DFT results

Si2Cl6(ads) → SiCl2SiCl3(ads) + Cl(ads) on C54-TiSi2(131) (Si/Ti termination, a < b < c) was studied in RPBE//rev-vdW-DF2 (remark: the saddle is mainly another motion than the bond's breaking; the reactant is unbound in this method, so this means little), where its energy barrier for the surface reaction from the adsorbed initial state equals 0.27 eV.
the reaction Hf(CH3O)(MeCp)(CH3)* → Hf(CH3O)(MeCp)* + CH3* on Hf/N-terminated HfN(100) was studied in r2SCAN+rVV10//rev-vdW-DF2 (remark: the same calculation in rev-vdW-DF2 missed its lab check; the saddle has no imaginary mode on a rigid slab), where its energy barrier for the surface reaction from the adsorbed initial state equals 0.67 eV.
the reaction Ru(acac)2(CO)2* → Ru(acac)(CO)2* + acac* on Ru(0001) precovered with 4.4 C2H5 per nm² (1.59 nm² cell, acac: acetylacetonate) was studied in RPBE//rev-vdW-DF2 (remark: the layer rearranges into a higher form than its reference, and a lower one may exist; the search may have missed a lower arrangement of the layer; a lower path may have been missed; the reactant is unbound in this method, so this means little), where its energy barrier for the surface reaction from the adsorbed initial state equals 1.44 eV.
HCOOH* dissociation to HCOO* + H* on CH2CHCH2/Rh(111) with 3.0 CH2CHCH2 species/nm² (in-plane cell area 1.01 nm²) was studied in r2SCAN+rVV10//rev-vdW-DF2 (remark: the same calculation in rev-vdW-DF2 missed its lab check on clean surfaces' barriers; the slab's lower magnetic state isn't used), where its energy barrier for the surface reaction from the adsorbed initial state equals 0.19 eV, its reverse activation barrier from the separately adsorbed products equals 1.16 eV and its transition-state energy relative to that on the clean surface, both referenced to the gas phase equals -0.10 eV.
the surface step Ir(CF3C(O)CC(CF3)O)(CO)2* → Ir(CO)2* + CF3C(O)CC(CF3)O* on the Ir(100) surface was studied in RPBE//rev-vdW-DF2, where its energy barrier for the surface reaction from the adsorbed initial state equals 0.15 eV.
the reaction Mo(C6H6)2* → Mo(C6H6)* + C6H6* on Mo(110) precovered with 9.1 NH per nm² (1.75 nm² cell) was studied in RPBE//rev-vdW-DF2 (remark: the layer rearranges into a higher form than its reference, and a lower one may exist; the layer has a lower arrangement that the search missed; the barrier may be too high, as the path starts above the reactants' lowest state; the saddle has no imaginary mode on a rigid slab; DFT didn't follow the whole path; the reactant is unbound in this method, so this means little), where its energy barrier for the surface reaction from the adsorbed initial state equals 1.31 eV.
SiClOCH3* ⟶ SiOCH3* + Cl* on the Si-terminated ZrSi2(021) surface (c < a < b) was studied in rev-vdW-DF2 (remark: this method missed its lab check), where its energy barrier for the surface reaction from the adsorbed initial state equals 0.43 eV.
the elementary step CH3NC(CH)N* → CH3NCCH* + N* on the Al/Cu-terminated θ-CuAl2(101) surface was studied in RPBE//rev-vdW-DF2 (remark: the surface itself rearranges), where its energy barrier for the surface reaction from the adsorbed initial state equals 1.16 eV.
Within optB88-vdW//rev-vdW-DF2, the reaction Al(C2H5)2(EtCp)* → Al(C2H5)(EtCp)* + C2H5* on Al-terminated RuAl(100) (remark: the same calculation in rev-vdW-DF2 missed its lab check; an adsorbate's ring lies on the surface, and has nearly left its metal) is found to have an energy barrier for the surface reaction from the adsorbed initial state of 0.67 eV.
C–SiI bond scission in cyclo[CH(SiI)CHCHCHCH]* giving (Cp)* + SiI* on Ni/Si-terminated NiSi(010) (lattice axes b < a < c) was studied in optB88-vdW//rev-vdW-DF2 (remark: the same calculation in rev-vdW-DF2 missed its lab check), where its energy barrier for the surface reaction from the adsorbed initial state equals 0.66 eV.
Within r2SCAN+rVV10//rev-vdW-DF2, H loss from adsorbed SiH3N(CH3)2 to give SiH2N(CH3)2* and H* on the Co/Si termination of CoSi(100) after preadsorption of 8.5 Cl atoms nm⁻² (in-plane cell area 1.17 nm²) (remark: the same calculation in rev-vdW-DF2 missed its lab check on clean surfaces' barriers; the surface itself rearranges; the energy of spin polarization is rev-vdW-DF2's; the layer rearranges into a higher form than its reference, and a lower one may exist; the slab's lower magnetic state isn't used) is found to have an energy barrier for the surface reaction from the adsorbed initial state of 0.63 eV.
Within r2SCAN+rVV10//rev-vdW-DF2, NiCl2(ad) → NiCl(ad) + Cl(ad) on Al/Ni-terminated NiAl(110) precovered with C2H5 at 5.3 × 10¹⁴ cm⁻² (in-plane cell area 0.94 nm²) (remark: the same calculation in rev-vdW-DF2 missed its lab check on clean surfaces' barriers; the layer rearranges into a lower form than its reference; the layer has a lower arrangement that the search missed; the saddle has no imaginary mode on a rigid slab; counts from the reactant's rearranged layer; the top may be too high, as its layer is in a higher form than the reactant's) is found to have an energy barrier for the surface reaction from the adsorbed initial state of 0.53 eV.
Within rev-vdW-DF2, cleavage of MoBr4* into MoBr3* + Br* on a Mo3Si(110) slab terminated by Si and pre-covered by 3.7 N(CH3)2 per nm² (in-plane cell area 1.35 nm²) (remark: this method missed its lab check on clean surfaces' barriers; the layer rearranges into a higher form than its reference, and a lower one may exist; the search may have missed a lower arrangement of the layer) is found to have an energy barrier for the surface reaction from the adsorbed initial state of 0.23 eV and a transition-state energy relative to that on the clean surface, both referenced to the gas phase of 1.41 eV.
Within optB88-vdW//rev-vdW-DF2, Zn(C2H5)2* dissociation into Zn(C2H5)* and C2H5* on Pt(111) (remark: the same calculation in rev-vdW-DF2 missed its lab check; it probably has a faster way to split; the saddle is mainly another motion than the bond's breaking) is found to have an energy barrier for the surface reaction from the adsorbed initial state of 0.03 eV and a transition-state level on the energy profile, with the gas-phase reactant as zero of -1.62 eV.
Within optB88-vdW//rev-vdW-DF2, the reaction ScCp3* → ScCp2* + (Cp)* on Al/Sc-terminated Al3Sc(111) precovered with 2.5 (Cp) per nm² (in-plane cell area 2.03 nm²) (remark: the same calculation in rev-vdW-DF2 missed its lab check on clean surfaces' barriers; the surface itself rearranges; an adsorbed state may be short-lived; only an estimate, as no saddle converged) is found to have an energy barrier for the surface reaction from the adsorbed initial state of 0.76 eV.
Within optB88-vdW//rev-vdW-DF2, Mo(NH3)I2* → Mo(NH3)I* + I* on the Mo/N-terminated β-Mo2N(001) surface (remark: the same calculation in rev-vdW-DF2 missed its lab check; the saddle has no imaginary mode on a rigid slab; the saddle is mainly another motion than the bond's breaking) is found to have an energy barrier for the surface reaction from the adsorbed initial state of 0.02 eV.
the reaction Si3H8* → SiH3SiHSiH3* + H* on Si-terminated IrSi(011) (axes b < a < c) precovered with 5.1 F per nm² (1.57 nm² cell) was studied in rev-vdW-DF2 (remark: this method missed its lab check on clean surfaces' barriers; an adsorbed state may be short-lived; it may split as it lands; the saddle is mainly another motion than the bond's breaking), where its energy barrier for the surface reaction from the adsorbed initial state equals 0.04 eV.
the reaction AlI* → Al* + I* on Al-terminated Al3Ta(110) precovered with 17.2 Al per nm² (in-plane cell area 1.4 nm²) was studied in RPBE//rev-vdW-DF2 (remark: the surface itself rearranges), where its energy barrier for the surface reaction from the adsorbed initial state equals 0.61 eV, its reverse activation barrier from the separately adsorbed products equals 0.31 eV and its transition-state level on the energy profile, with the gas-phase reactant as zero equals -0.85 eV.
the reaction Co(CH2CHCH2)(CO)3* → Co(CO)3* + CH2CHCH2* on Si-terminated CoSi2(111) whose surface already holds 2.7 N(CH3)2 per nm² (in-plane cell area 1.49 nm²) was studied in r2SCAN+rVV10//rev-vdW-DF2 (remark: the same calculation in rev-vdW-DF2 missed its lab check on clean surfaces' barriers; the path may rise further; a lower path may have been missed; only an estimate, as no saddle converged), where its energy barrier for the surface reaction from the adsorbed initial state equals 1.00 eV and its transition-state level on the energy profile, with the gas-phase reactant as zero equals 0.17 eV.
Within rev-vdW-DF2, the reaction Al(CH3)2Cl* → Al(CH3)2* + Cl* on Al-terminated γ-TiAl(110) precovered with 4.4 N(CH3)2 per nm² (in-plane cell area 1.37 nm²) (remark: this method missed its lab check on clean surfaces' barriers; the saddle has no imaginary mode on a rigid slab; the layer rearranges into a higher form than its reference, and a lower one may exist) is found to have an energy barrier for the surface reaction from the adsorbed initial state of 0.85 eV and a transition-state level on the energy profile, with the gas-phase reactant as zero of 0.35 eV.
Within RPBE//rev-vdW-DF2, the reaction Ta(Cp)* → Ta(cyclo[CCHCHCHCH])* + H* on Si-terminated TaSi2(10-12) precovered with 11.8 Si per nm² (in-plane cell area 1.53 nm²) is found to have an energy barrier for the surface reaction from the adsorbed initial state of 2.18 eV, a reverse activation barrier from the separately adsorbed products of 1.78 eV and a transition-state energy relative to that on the clean surface, both referenced to the gas phase of 0.06 eV.
Within r2SCAN+rVV10//rev-vdW-DF2, the reaction SiH2I2* → SiHI2* + H* on Si-terminated NiSi2(111) precovered with 15.6 Si per nm² (1.15 nm² cell) (remark: the same calculation in rev-vdW-DF2 missed its lab check on clean surfaces' barriers; a lower path, on which other bonds change too, may exist; only an estimate, as no saddle converged) is found to have an energy barrier for the surface reaction from the adsorbed initial state of 0.62 eV and a transition-state level on the energy profile, with the gas-phase reactant as zero of 0.11 eV.
the reaction Al(CH3)I2* → AlI2* + CH3* on Al/Cu-terminated η2-CuAl(001) (axes b < c < a) was studied in optB88-vdW//rev-vdW-DF2 (remark: the same calculation in rev-vdW-DF2 missed its lab check), where its energy barrier for the surface reaction from the adsorbed initial state equals 0.61 eV and its transition-state level on the energy profile, with the gas-phase reactant as zero equals -1.76 eV.